## ZrSn2 (#70)
DFT-r2SCAN results
average volume per atom: 22.8 Å³ per atom